- Li₂PtH₃ (space group Immm, orthorhombic): r2SCAN crystal density 6.39 g/cm³, formation energy with respect to competing phases 20 meV atom⁻¹, cohesive energy (E_coh) 3.13 eV per atom, electronic DOS g(EF) 0.08 per eV per atom
- CaLaPd (space group Pnma, orthorhombic): r2SCAN crystal density 5.50 g/cm³, cohesive energy (E_coh) 3.90 eV per atom, electronic DOS g(EF) 0.858 per eV per atom
- Sc₂IrIn (space group Fm3̄m, cubic): PBE crystal density 8.51 g/cm³, formation energy with respect to competing phases 100 meV atom⁻¹, cohesive energy (E_coh) 5.11 eV per atom, electronic DOS g(EF) 0.54 per eV per atom
- YSb₂O₆ (space group P3̄1m, trigonal): PBEsol crystal density 5.85 g/cm³, electronic DOS g(EF) 0.44 per eV per atom
- Rh₂HgBi₃ (space group Fmm2, orthorhombic): PBE crystal density 12.67 g/cm³, formation energy with respect to competing phases 74 meV atom⁻¹, cohesive energy (E_coh) 3.27 eV per atom, electronic DOS g(EF) 0.52 per eV per atom
- Rb2PtC2 (space group P-3m1): r²SCAN+rVV10 crystal density 5.05 g/cm³, cohesive energy (E_coh) 4.77 eV per atom
- cubic Laves phase MgZn₂: r2SCAN crystal density 5.34 g/cm³, formation energy with respect to competing phases 10 meV atom⁻¹, cohesive energy (E_coh) 1.71 eV per atom, electronic DOS g(EF) 0.18 per eV per atom [expt.: MgZn2 (η', distorted Ni2In (B8_2) type, P21/m): density = 4.34 g/cm³ (density from lattice constants, precipitate in Al-Zn-Mg alloy, electron diffraction)]
- YNiPb (space group Pnma): r2SCAN crystal density 9.31 g/cm³, formation energy with respect to competing phases -4 meV atom⁻¹, cohesive energy (E_coh) 4.37 eV per atom, electronic DOS g(EF) 0.49 per eV per atom
- Mo₃Re (space group Pm3̄n, cubic): PBE crystal density 12.51 g/cm³, formation energy with respect to competing phases 9 meV atom⁻¹, cohesive energy (E_coh) 6.69 eV per atom, electronic DOS g(EF) 0.79 per eV per atom
- Zr₃Ga₅ (space group Cmcm, orthorhombic): r2SCAN crystal density 7.28 g/cm³, formation energy with respect to competing phases -4 meV atom⁻¹, cohesive energy (E_coh) 4.58 eV per atom, electronic DOS g(EF) 0.34 per eV per atom
- KGa₂Sn₂ (space group I4/mmm, tetragonal): r2SCAN crystal density 5.26 g/cm³, formation energy with respect to competing phases 31 meV atom⁻¹, cohesive energy (E_coh) 2.79 eV per atom, electronic DOS g(EF) 0.24 per eV per atom
- BSCl (space group P2₁/c, monoclinic): r²SCAN+rVV10 crystal density 2.50 g/cm³, formation energy with respect to competing phases 37 meV atom⁻¹, cohesive energy (E_coh) 4.31 eV per atom